## Si2TiZr [#11], biaxial ε∥ = -4.5%, (100) plane
PET-OMat-S (machine-learned potential) results
V/N: 15 Å^3/atom